A vacancy of Ga next to a vacancy of N in wurtzite GaN (P63mc) (charge +2, spin 1, about Cs symmetry, nucleus: Ga with 4 N at 1.87 to 1.97 Å, 4.67 Å from the atom with the most spin) was studied in HSE06, where its ⁶⁹Ga nuclear quadrupole coupling eQV_zz/h equals -27.2 MHz, its η<sub>EFG</sub> equals 0.34, its Voronoi spin population of the atom equals 0.000 electrons, its s contribution to the site's PAW-sphere spin magnetisation equals -0.001 electrons and its N<sub>d</sub>↑ − N<sub>d</sub>↓ in the atom's PAW sphere equals 0.002 electrons.